Calculated properties

[r²SCAN] AgAl4 (I4/m): average net Bader charge per Ag atom = -1.06 e, average net Bader charge per Al atom = 0.26 e
[r²SCAN] tetragonal GaIrCu₂ (P4/mmm, no. 123): average net Bader charge per Cu atom = 0.12 e, average net Bader charge per Ir atom = -0.85 e, average net Bader charge per Ga atom = 0.62 e
[r²SCAN+U] monoclinic NpInBr₄ (C2/c, no. 15): average net Bader charge per In atom = 0.77 e, average net Bader charge per Np atom = 2.00 e, average net Bader charge per Br atom = -0.69 e
[r²SCAN+rVV10] Rb4Pa3PuSe8 (R-3m): average net Bader charge per Rb atom = 0.77 e, average net Bader charge per Pa atom = 1.92 e, average net Bader charge per Pu atom = 1.57 e, average net Bader charge per Se atom = -1.30 e